## amorphous indium gallium zinc oxide with an atomic ratio of In:Ga:Zn = 5:1:3, O atom (bonded to 1 In and 3 Zn at 1.90 to 2.64 Å), pristine, quenched model 6
r²SCAN with semicore states results
remark: such values missed their lab check; a learned potential made the glass
electric quadrupole coupling constant C_Q of the O-17 nucleus: 5.45 MHz